Computed values

Calculations on Mg on Hf's site next to Nb on Hf's site in monoclinic HfO2 (space group P21/c) (charge 0, spin 1/2, about C1 symmetry, nucleus: Nb with 7 O at 1.84 to 2.31 Å, part of the defect, 4.24 Å from the atom with the most spin) with PBEsol on HSE06 geometries (remark: not checked against measurements; this charge is never the stable one) yield a ⁹³Nb quadrupole coupling constant e²Qq/h of -49.9 MHz.

Calculations on silicon-site niobium in 4H-SiC (space group P6₃mc) (4H polytype, charge 0, spin 1/2, on the quasi-cubic site of Si, about C1 symmetry, nucleus: Nb with 4 C at 2.02 to 2.12 Å, part of the defect and with the most spin) with r2SCAN on HSE06 geometries (remark: not checked against measurements; not fully relaxed) yield a ⁹³Nb quadrupole coupling constant e²Qq/h of -50.1 MHz.